Calculated properties

Compound & Symmetry & System & Theory & Remark & Result \\
\hline
GaSe & - & sheet, two layers, turned 180°, Se over Se & HSE06@PBE & - & calculated smallest direct gap 2.473 eV \\
GePtSiTi & P2₁ & 2:2 superlattice & WC & doubtful: it includes the strain energy of another functional's geometry & formation energy -0.59 eV per atom \\